Computed values

According to rev-vdW-DF2, the reaction Rh(CH3C(O)CHC(CH2)O)(acac)2* → Rh(acac)2* + CH3C(O)CHC(CH2)O* on Rh(111) precovered with 15.9 Si per nm² (1.57 nm² cell, acac: acetylacetonate) (remark: the saddle has no imaginary mode on a rigid slab; the saddle is mainly another motion than the bond's breaking) has a Rh-O distance in the transition state (breaking bond) of 2.42 Å, a net Bader charge on the adsorbate in the transition state of -5.43 e and a zero-point correction to the forward barrier of -0.01 eV.